First-principles data

amorphous Al25Hf12.5O62.5 (at.%), lanthanum on the hafnium site, averaged over sites by r²SCAN (remark: the same calculation in HSE06 failed its lab check; a learned potential made the glass) => transition level above valence band (0/-1) 0.46 eV
amorphous (Y2O3)0.351(HfO2)0.649 by r²SCAN (remark: a learned potential made the glass) => static dielectric constant 19.128